When LiSn2N3 (Cmc21) is calculated with HSE, the calculated smallest valence-to-conduction band separation at the same k-point is 1.98 eV. We ran HSE on Tl2CuCdScTe4 (R3m) and found that its calculated smallest valence-to-conduction band separation at the same k-point is 1.45 eV. We ran HSE on Al2SiSe (No. 122) and found that its calculated smallest valence-to-conduction band separation at the same k-point is 1.95 eV and its calculated electronic band gap Eg with SOC included is 1.76 eV. When Ga2InN3 (No. 9) is calculated with r²SCANh, the calculated smallest valence-to-conduction band separation at the same k-point is 1.84 eV, the calculated electronic band gap Eg with SOC included is 1.84 eV, the D_calc is 6.54 g/cm³ and the decomposition energy ΔEd (compound minus competing phases) is 39 meV/atom. When TiZnCuCsS4 (No. 7) is calculated with HSEsol, the calculated smallest valence-to-conduction band separation at the same k-point is 3.30 eV and the D_calc is 3.31 g/cm³. When CsSbP2O7 (C2) is calculated with HSE, the calculated smallest valence-to-conduction band separation at the same k-point is 5.86 eV and the calculated electronic band gap Eg with SOC included is 5.76 eV. We ran HSE on Ta2CdO6 (No. 62) and found that its calculated smallest valence-to-conduction band separation at the same k-point is 5.11 eV. We ran HSE on CuNOF4 (Cc) and found that its calculated smallest valence-to-conduction band separation at the same k-point is 3.56 eV. When AlCO3F (No. 174) is calculated with HSE, the calculated smallest valence-to-conduction band separation at the same k-point is 8.50 eV. When ZnSi36C36 (No. 164) is calculated with HSE, the calculated smallest valence-to-conduction band separation at the same k-point is 2.00 eV, the D_calc is 3.29 g/cm³ and the decomposition energy ΔEd (compound minus competing phases) is 26 meV/atom. When Ni7O8 (No. 225) is calculated with r²SCANh, the calculated smallest valence-to-conduction band separation at the same k-point is 2.30 eV, the D_calc is 6.36 g/cm³ and the decomposition energy ΔEd (compound minus competing phases) is -18 meV/atom. When Mo6MgO12 (No. 148) is calculated with HSE, the calculated smallest valence-to-conduction band separation at the same k-point is 1.63 eV and the calculated electronic band gap Eg with SOC included is 1.63 eV. When B2AsP (No. 33) is calculated with HSE, the calculated smallest valence-to-conduction band separation at the same k-point is 1.81 eV, the calculated electronic band gap Eg with SOC included is 1.77 eV, the D_calc is 4.23 g/cm³ and the decomposition energy ΔEd (compound minus competing phases) is 25 meV/atom. We ran r²SCAN on MgSiO3 (Pbcn) and found that its calculated smallest valence-to-conduction band separation at the same k-point is 5.54 eV. As measured, MgSiO3 (enstatite, Pbca) has a band gap of 8.8 eV (300 K, normal-incidence specular reflectance). When Y7O6F9 (Pc) is calculated with HSE, the calculated smallest valence-to-conduction band separation at the same k-point is 6.54 eV. We ran HSE on WP6F18 (No. 148) and found that its calculated smallest valence-to-conduction band separation at the same k-point is 5.50 eV. We ran optB86b-vdW on BiMg3CaSb2Te (No. 166) and found that its calculated smallest valence-to-conduction band separation at the same k-point is 0.13 eV. We ran HSEsol on Ga4GeSe4 (No. 205) and found that its calculated smallest valence-to-conduction band separation at the same k-point is 2.09 eV, its calculated electronic band gap Eg with SOC included is 1.95 eV, its D_calc is 5.36 g/cm³ and its decomposition energy ΔEd (compound minus competing phases) is 35 meV/atom. When Ga2La2PbBaO8 (No. 10) is calculated with HSE, the calculated smallest valence-to-conduction band separation at the same k-point is 3.74 eV and the calculated electronic band gap Eg with SOC included is 3.34 eV. We ran r²SCAN+rVV10 on InGeS (No. 156) and found that its calculated smallest valence-to-conduction band separation at the same k-point is 0.76 eV. When Zn2Ge2As3P (C2) is calculated with HSE, the calculated smallest valence-to-conduction band separation at the same k-point is 1.30 eV, the calculated electronic band gap Eg with SOC included is 1.24 eV, the D_calc is 5.00 g/cm³ and the decomposition energy ΔEd (compound minus competing phases) is 3 meV/atom. We ran HSE on Tl2S3 (No. 186) and found that its calculated smallest valence-to-conduction band separation at the same k-point is 0.82 eV and its calculated electronic band gap Eg with SOC included is 0.43 eV. We ran r²SCAN on BiVTeO6 (P21212) and found that its calculated smallest valence-to-conduction band separation at the same k-point is 1.72 eV. When AlZnSbTe (No. 31) is calculated with r²SCAN, the calculated smallest valence-to-conduction band separation at the same k-point is 1.81 eV.